Computed values

The O$_\text{i}$ defect in rutile SnO$_2$ (lowest-energy structure taken separately for each charge) was studied in HSE06 (remark: not checked against measurements), where its formation enthalpy change ΔH$_f$ of the defect (q = +2, E$_F$ = E$_{VBM}$) at -1.5% hydrostatic volumetric strain equals 155 meV, its formation enthalpy change ΔH$_f$ of the defect (q = +2, E$_F$ = E$_{VBM}$) at +1.5% hydrostatic volumetric strain equals -160 meV, its formation energy at -2% (001) biaxial strain relative to the unstrained crystal, charge state +2, Fermi level at the valence band maximum equals 254 meV, its formation energy at +2% (001) biaxial strain relative to the unstrained crystal, charge state +2, Fermi level at the valence band maximum equals -310 meV, its formation enthalpy change of the defect in charge state +2 with uniaxial loading along [100] to -1% strain, preferred orientation, Fermi energy at the valence-band edge equals 4 meV and its formation enthalpy change of the defect in charge state +2 with uniaxial loading along [100] to +1% strain, preferred orientation, Fermi energy at the valence-band edge equals -55 meV.